Simulation summary

## In₂GaN₃ (indium gallium nitride) in P3m1
LDA results
mean atomic volume: 13.8 Å³/atom